DFT results

## NbO₂ (niobium dioxide) in I4₁/a, tetragonal
MACE-MPA-0 (machine-learned potential) results
energy relative to the C2/m structure: -36.20 meV/atom